DFT results

| formula | space group | system | theory | remark | result |
|---|---|---|---|---|---|
| inverse Heusler Mn$_2$RuSi | - | - | DFT (PBEsol) | doubtful | density of states within about 0.2 eV of the Fermi level 0.319 states/eV per atom; mean Fermi velocity 2.420 10⁵ m/s; spin polarisation near the Fermi level 82.64 %; largest spin moment on one atom 2.517 μB |
| orthorhombic B$_2$CoFe | Amm2 | - | DFT (PBE) | - | net moment 0.20 μB per atom |
| monoclinic Al$_3$Ga$_2$InP$_6$ | Cm | - | DFT (PBEsol) | - | density 3.421 g/cm³; mean distance to the nearest neighbour 2.371 Å; lattice constant a 6.769 Å; lattice constant b 11.73 Å; lattice constant c 6.758 Å; β of the conventional cell 109.5 ° |
| trigonal CdTe | P3m1 | neutral Te-site vacancy (V$_{\mathrm{Te}}$), cell size N$_{atoms}$ = 36 | DFT (PBEsol) | - | mean outward shift of the defect site's first shell of neighbours -0.387 Å; largest shift of a host atom 1.084 Å |
| rhombohedral ordered PbS$_{0.5}$Se$_{0.5}$ | R-3m | neutral Se-site vacancy (V$_{\mathrm{Se}}$), cell size N$_{atoms}$ = 52 | DFT (PBEsol) | - | mean outward shift of the defect site's first shell of neighbours -0.072 Å; largest shift of a host atom 0.097 Å |
| trigonal Al$_2$CaPbSi | P3m1 | - | DFT (PBE) | - | volume 24.5 Å³ per atom |
| orthorhombic AlInS$_4$Sr | Ama2 | - | WC | - | mean electron mass 0.34 electron masses |
| hexagonal HfSeTe | P-6m2 | Ta incorporated on the Hf sublattice (Ta$_{\mathrm{Hf}}$) (next to 6 Se), site fraction 1/8 | DFT-LDA | doubtful: it includes the strain energy of another functional's geometry | substitution energy 1.73 eV |